First-principles data

Q: What does r2SCAN give for BaZr₂IrTe₆ in No. 12?
A: The max. atomic moment is 0.30 Bohr magnetons, the μ0M is 0.00 T and the energy by which FM order is favored over the best competing order is -6 meV per magnetic atom.

Q: What does r2SCAN+U give for CaAgMo₂O₈ in No. 5?
A: The max. atomic moment is 0.41 Bohr magnetons, the μ0M is 0.00 T and the energy by which FM order is favored over the best competing order is -9 meV per magnetic atom.

Task: estimate the r2SCAN+rVV10 result for Na2PaBr6 in Pnnm (remark: the magnetic order is undecided).
Answer: max. atomic moment 0.97 Bohr magnetons, μ0M 0.04 T and energy by which FM order is favored over the best competing order 0.0 meV per magnetic atom

Task: estimate the r2SCAN result for Ba₉W₇O₂₇ in No. 166.
Answer: max. atomic moment 0.59 Bohr magnetons, μ0M 0.01 T, magnitude of the spin polarization at the Fermi level 1 % and energy by which FM order is favored over the best competing order -36 meV per magnetic atom